NaSCN (Pnma) was studied in HSE06, where its theoretical band gap equals 5.34 eV.
CuGaSnSe4 (I-4) was studied in HSE06, where its theoretical band gap equals 1.42 eV. As measured, CuGaSnSe4 (tetragonal) has a band gap of 1.42 eV.
cubic AcAlO₃ (Pm-3m) was studied in HSEsol, where its theoretical band gap equals 5.50 eV.
Within HSE06, Cu2CdGeTe3S (Cm) is found to have a theoretical band gap of 0.84 eV.